First-principles data

Crystal; Case; Functional; Remark; Interatomic distance from the attacked Ca center to the leaving-group O [angstrom]; d(Ca–O) between the attacked atom and the O from the molecule [angstrom]; Interatomic distance between the reacting molecule's O and the migrating H [angstrom]; Distance between the leaving O and the transferred H [angstrom]
a-CaMgSi2O6; reaction Ca-O + H2O → Ca-OH + H-O of one molecule with one Ca-O bond, at one 2.45 Å bond picked for a low transition state and for a low product, with the attacked Ca bonded to 5 O, and the leaving O to 1 Si, 1 Mg and 1 Ca at angles of 98° and 137° to the bond, with the molecule beside it, before it reacts; r2SCAN+rVV10; "a learned potential made the glass; other bonds change too"; 2.81; 2.30; 1.00; 1.63